First-principles data

formula; space group; functional; result
film of Nd(0001) on RuAl2(111); -; r2SCAN+rVV10; "shortest distance across 2.87 Å; interface dipole -0.987 eV"
film of CoSi(110) on cubic C(110); -; r2SCAN+rVV10; shortest distance across 1.87 Å
Ca5Ga2As6; Pbam; HSE06 with spin-orbit coupling where it matters, averaged at 300 K, over all directions; mean hole mass in HSE06 0.49 mₑ
LaAsTe(100)/hexagonal MoTe2(0001) heterointerface; -; r2SCAN+rVV10 with HSE06 band edges; "valence offset (film less substrate) 0.742 eV; conduction offset (film less substrate) -0.0116 eV"